According to DFT-r2SCAN, MgPd4Sb (C2/m) has a σ_abs/V for a small spherical nanoparticle in water at λ = 400–700 nm of 23 μm²/μm³ and a σ_abs/V for a small spherical nanoparticle in water at λ = 700–1350 nm of 5.3 μm²/μm³.
At the r2SCAN+rVV10 shifted to the HSE06 gap level, In2GeTe6 (C2/c) shows a theoretical absorption threshold measured from the band-gap energy of 0.17 eV, a direct absorption onset at α = 10 μm⁻¹ of 1.70 eV, a direct-transition absorption coefficient α(589 nm) of 28 per μm and an ideal solar conversion efficiency of a 0.5 micron thick PV cell without phonon-assisted absorption of 28.1 %.
At the r2SCAN+rVV10 level, Ba2Cd2As3 (C2/m) shows an average QTAIM atomic volume of Ba of 27.6 Å^3, an average QTAIM atomic volume of Cd of 22.4 Å^3 and an average QTAIM atomic volume of As of 33.5 Å^3.
According to DFT-r2SCAN, KLi2Ga2Ge2 (R-3m) has a σ_abs/V for a small spherical nanoparticle in water at λ = 400–700 nm of 9.9 μm²/μm³ and a σ_abs/V for a small spherical nanoparticle in water at λ = 700–1350 nm of 2.4 μm²/μm³.
At the r2SCAN+rVV10 level, BaSrCa2Sb2O (I4mm) shows a theoretical bandgap energy of 0.94 eV.
At the r2SCAN+rVV10 level, Rb2Tl2Te2Se (C2/m) shows an Im ε_inter at ħω = 0.5 eV of 10, an Im ε_inter at ħω = 0.75 eV of 9.3, an Im ε_inter at ħω = 1 eV of 11, an Im ε_inter at ħω = 1.25 eV of 16, an Im ε_inter at ħω = 1.5 eV of 9.9 and an Im ε_inter at ħω = 2 eV of 3.6.
At the DFT-r2SCAN level, RbNa2B6O10Cl (P212121) shows an electron density-of-states effective mass of 0.55 m_e, an effective density of states at the conduction band edge at 300 K of 1e+19 cm⁻³, an energy distance from the lowest conduction band to the next of 0.69 eV, a valence-band hole effective mass of 8.6 m_e, a m_h* (DOS) of 12 m_e and a VB effective density of states at 300 K of 9.9e+20 cm⁻³.
At the DFT-r2SCAN level, alpha-Ba2ZrF8 shows an electron density-of-states effective mass of 16 m_e, an effective density of states at the conduction band edge at 300 K of 1.5e+21 cm⁻³, an energy distance from the lowest conduction band to the next of 0.00 eV, a valence-band hole effective mass of 40 m_e, a m_h* (DOS) of 28 m_e and a VB effective density of states at 300 K of 3.7e+21 cm⁻³.